Formula & Space group & Theory & Remark & Magnetic moment per atom [μB/atom] \\
\hline
Fe$_6$PtPd & Cm & PBEsol & - & 2.06 \\
TiMn$_4$In & F$\bar{4}$3m & r²SCAN & doubtful & 2.15 \\